Simulation summary

* trigonal ordered Al0.75Ga0.25N (P3m1), neutral N vacancy (site 4 of 4), 32 atoms per supercell: SCAN theoretical gap between filled and empty levels 0.000 eV